We ran HSE06 on r²SCAN geometries on an H atom (of a hydroxyl; nearest O at 0.964 and 3.07 Å; its O has Ga at 1.87 Å (which has 4 O), In at 2.21 Å (6 O)) at interstitial H (charge +1; as a hydroxyl; nearest metals Ga at 2.4 Å, In at 2.7 Å, Ga at 3.3 Å, Zn at 3.5 Å and Ga at 3.7 Å) in low-density a-InGaZnO₄ (ρ = 4.75 g/cm³) (remark: such values missed their lab check, which had only other elements; a learned potential made the glass) and found that its quadrupole coupling C_Q of ²H is 0.308 MHz and its field-gradient asymmetry η is 0.08.